HfZnAl2 (P4/mmm) | r²SCAN | calculated band gap 0.00 eV